DFT results

[r²SCAN] CrB-type ScSi, at 300 K (remark: metallic, and in good metals electrons carry most of the heat; the lattice part leaves out scattering by electrons, so may be too high): electronic contribution to the thermal conductivity at 300 K (Wiedemann–Franz law) = 41 W/mK, a-axis phonon thermal conductivity κ_ph = 32 W/mK, b-axis lattice thermal conductivity = 21 W/mK, c-axis phonon thermal conductivity k_ph = 35 W/mK
[r²SCAN] Ru₂Si (space group Pnma, No. 62), at 300 K (remark: metallic, and in good metals electrons carry most of the heat; the lattice part leaves out scattering by electrons, so may be too high): electronic contribution to the thermal conductivity at 300 K (Wiedemann–Franz law) = 19 W/mK, a-axis phonon thermal conductivity κ_ph = 6.6 W/mK, b-axis lattice thermal conductivity = 8.3 W/mK, c-axis phonon thermal conductivity k_ph = 9.0 W/mK
[r²SCAN] β-WB (space group Cmcm, No. 63), at 300 K (remark: metallic, and in good metals electrons carry most of the heat; the lattice part leaves out scattering by electrons, so may be too high): electronic contribution to the thermal conductivity at 300 K (Wiedemann–Franz law) = 56 W/mK, lattice thermal conductivity = 33 W/mK, isotopically pure lattice thermal conductivity = 37 W/mK, phonon thermal conductivity for a grain size of 100 nm = 18 W/mK, phononic thermal diffusivity = 11 mm²/s, constant-volume heat capacity = 3.01 MJ/(m³ K), heat-capacity-weighted relative anharmonic linewidth (% of phonon frequency) = 0.92 [experimental value: WB (I41/amd): thermal conductivity = 46.89 W/(m K)]
[r²SCAN] Mn5Ge3 (space group P63/mcm), at 300 K (remark: metallic, and in good metals electrons carry most of the heat; the lattice part leaves out scattering by electrons, so may be too high): electronic thermal conductivity at 300 K from the Wiedemann–Franz law (PBEsol) = 7.7 W/mK, a-axis phonon thermal conductivity κ_ph = 4.5 W/mK, b-axis lattice thermal conductivity = 4.5 W/mK, c-axis phonon thermal conductivity k_ph = 7.1 W/mK
[r²SCAN] Nb₂O₃ (space group C2/c, No. 15), at 300 K (remark: metallic, and in good metals electrons carry most of the heat; the lattice part leaves out scattering by electrons, so may be too high): electronic contribution to the thermal conductivity at 300 K (Wiedemann–Franz law) = 11 W/mK, a-axis phonon thermal conductivity κ_ph = 24 W/mK, b-axis lattice thermal conductivity = 26 W/mK, c-axis phonon thermal conductivity k_ph = 22 W/mK
[r²SCAN] NbO (space group Pm-3m), at 300 K (remark: metallic, and in good metals electrons carry most of the heat; the lattice part leaves out scattering by electrons, so may be too high): electronic contribution to the thermal conductivity at 300 K (Wiedemann–Franz law) = 40 W/mK, lattice thermal conductivity = 40 W/mK, isotopically pure lattice thermal conductivity = 41 W/mK, phonon thermal conductivity for a grain size of 100 nm = 25 W/mK, phononic thermal diffusivity = 15 mm²/s, constant-volume heat capacity = 2.67 MJ/(m³ K), heat-capacity-weighted relative anharmonic linewidth (% of phonon frequency) = 0.34
[r²SCAN] Nb3B4 (space group Immm), at 300 K (remark: metallic, and in good metals electrons carry most of the heat; the lattice part leaves out scattering by electrons, so may be too high): electronic contribution to the thermal conductivity at 300 K (Wiedemann–Franz law) = 74 W/mK, lattice thermal conductivity = 89 W/mK, isotopically pure lattice thermal conductivity = 93 W/mK, phonon thermal conductivity for a grain size of 100 nm = 33 W/mK, phononic thermal diffusivity = 32 mm²/s, constant-volume heat capacity = 2.76 MJ/(m³ K), heat-capacity-weighted relative anharmonic linewidth (% of phonon frequency) = 0.28 [experimental value: thermal conductivity = 20.5 W/(m K) (300 K)]
[r²SCAN] TiTaC₂ (space group P4/mmm, No. 123), at 300 K (remark: metallic, and in good metals electrons carry most of the heat; the lattice part leaves out scattering by electrons, so may be too high): electronic contribution to the thermal conductivity at 300 K (Wiedemann–Franz law) = 49 W/mK, a-axis phonon thermal conductivity κ_ph = 40 W/mK, b-axis lattice thermal conductivity = 40 W/mK, c-axis phonon thermal conductivity k_ph = 25 W/mK
[r²SCAN] Ni₃C (space group R3̄c, No. 167), at 300 K (remark: metallic, and in good metals electrons carry most of the heat; the lattice part leaves out scattering by electrons, so may be too high): electronic contribution to the thermal conductivity at 300 K (Wiedemann–Franz law) = 26 W/mK, lattice thermal conductivity = 6.6 W/mK, isotopically pure lattice thermal conductivity = 6.8 W/mK, phonon thermal conductivity for a grain size of 100 nm = 5.5 W/mK, phononic thermal diffusivity = 1.9 mm²/s, constant-volume heat capacity = 3.53 MJ/(m³ K), heat-capacity-weighted relative anharmonic linewidth (% of phonon frequency) = 1.2
[r²SCAN] Ni2GeSi (space group P21/m), at 300 K (remark: metallic, and in good metals electrons carry most of the heat; the lattice part leaves out scattering by electrons, so may be too high): electronic contribution to the thermal conductivity at 300 K (Wiedemann–Franz law) = 70 W/mK, lattice thermal conductivity = 7.4 W/mK, isotopically pure lattice thermal conductivity = 7.6 W/mK, phonon thermal conductivity for a grain size of 100 nm = 5.1 W/mK, phononic thermal diffusivity = 2.5 mm²/s, constant-volume heat capacity = 2.96 MJ/(m³ K), heat-capacity-weighted relative anharmonic linewidth (% of phonon frequency) = 1.2
[r²SCAN] β-Nb2C (space group P-31m), at 300 K (remark: metallic, and in good metals electrons carry most of the heat; the lattice part leaves out scattering by electrons, so may be too high): electronic contribution to the thermal conductivity at 300 K (Wiedemann–Franz law) = 20 W/mK, lattice thermal conductivity = 46 W/mK, isotopically pure lattice thermal conductivity = 46 W/mK, phonon thermal conductivity for a grain size of 100 nm = 22 W/mK, phononic thermal diffusivity = 20 mm²/s, constant-volume heat capacity = 2.33 MJ/(m³ K), heat-capacity-weighted relative anharmonic linewidth (% of phonon frequency) = 0.10 [experimental value: Nb2C (hcp, P63/mmc): thermal conductivity = 17 W/(m K) (296 K)]
[r²SCAN] VPd₂ (space group Immm, No. 71), at 300 K (remark: metallic, and in good metals electrons carry most of the heat; the lattice part leaves out scattering by electrons, so may be too high): electronic contribution to the thermal conductivity at 300 K (Wiedemann–Franz law) = 45 W/mK, lattice thermal conductivity = 10 W/mK, isotopically pure lattice thermal conductivity = 10 W/mK, phonon thermal conductivity for a grain size of 100 nm = 7.8 W/mK, phononic thermal diffusivity = 3.7 mm²/s, constant-volume heat capacity = 2.72 MJ/(m³ K), heat-capacity-weighted relative anharmonic linewidth (% of phonon frequency) = 0.94
[r²SCAN] Nb5Si3 (space group I4/mcm), at 300 K (remark: metallic, and in good metals electrons carry most of the heat; the lattice part leaves out scattering by electrons, so may be too high): electronic contribution to the thermal conductivity at 300 K (Wiedemann–Franz law) = 29 W/mK, lattice thermal conductivity = 29 W/mK, isotopically pure lattice thermal conductivity = 29 W/mK, phonon thermal conductivity for a grain size of 100 nm = 11 W/mK, phononic thermal diffusivity = 13 mm²/s, constant-volume heat capacity = 2.25 MJ/(m³ K), heat-capacity-weighted relative anharmonic linewidth (% of phonon frequency) = 0.38
[r²SCAN] Zr₃O (space group R32, No. 155), at 300 K (remark: metallic, and in good metals electrons carry most of the heat; the lattice part leaves out scattering by electrons, so may be too high): electronic contribution to the thermal conductivity at 300 K (Wiedemann–Franz law) = 7.2 W/mK, a-axis phonon thermal conductivity κ_ph = 10 W/mK, b-axis lattice thermal conductivity = 10 W/mK, c-axis phonon thermal conductivity k_ph = 12 W/mK
[r²SCAN] Ni3PtSi4 (space group P21/m), at 300 K (remark: metallic, and in good metals electrons carry most of the heat; the lattice part leaves out scattering by electrons, so may be too high): electronic contribution to the thermal conductivity at 300 K (Wiedemann–Franz law) = 44 W/mK, a-axis phonon thermal conductivity κ_ph = 4.9 W/mK, b-axis lattice thermal conductivity = 5.7 W/mK, c-axis phonon thermal conductivity k_ph = 4.8 W/mK